| formula | symmetry | case | theory | remark | result |
|---|---|---|---|---|---|
| LaRhSi2 | P2_1/m | - | OFR2 | doubtful: it includes the strain energy of another functional's geometry | E_f -0.95 eV atom⁻¹ |
| Cd8S4SeTe3 | P1 | neutral selenium-on-sulfur antisite (SeS) (site 3 of 4), 32-atom cell, from the pure elements | DFT-PBEsol | - | E_form 0.07 eV |
| FePdNi | P-6m2 | - | PBEsol+DMFT | - | calculated bandgap 0.00 eV |
| CsPdO6I | P312 | (11-20) surface, 7.7 Å film | DFT-HSE06 | - | calculated Eg^dir 1.931 eV |
| triclinic iridium ditelluride | P-1 | - | DFT-PBEsol | - | E_f -0.26 eV atom⁻¹ |
| Fe7PdB4 | Immm | close pair | DFT-HSE06 | - | density of states within about 0.4 eV of the Fermi energy 0.307 states/eV per atom; spin polarization near EF -25.18 %; net spin magnetization integrated over the cell 36.73 μ_B; largest on-site spin moment 3.029 μ_B |
| HgSnSe | P3m1 | (11-20) surface, 8.3 Å film | DFT-HSE06 | - | surface energy σ 0.10 J/m2 |
| InAlGaN3 | Pmn2_1 | - | DFT (LDA) | doubtful: it includes the strain energy of another functional's geometry | energy of mixing ΔE_mix (reference states: InGa2N3 and InAl2N3, both in space group Pmn21) -9.240 meV/atom |
| Nb3WCN3 | P3m1 | - | MACE-MPA-0 (machine-learned potential) | - | bulk elastic modulus 357 GPa |
| TiCo3Al2 | P4/mmm | - | MACE-MPA-0 (machine-learned potential) | - | E_f -0.55 eV atom⁻¹ |
| Hf2Pt3Pd | P4mm | (110) surface, 4.8 Å film | HSE12s | doubtful: it includes the strain energy of another functional's geometry | surface energy σ 1.57 J/m2 |
| MgZnSn2As4 | I-4 | gallium atom occupying a magnesium lattice site (GaMg), 1 in 5 | DFT-r2SCAN | - | energy of substitution 1.19 eV |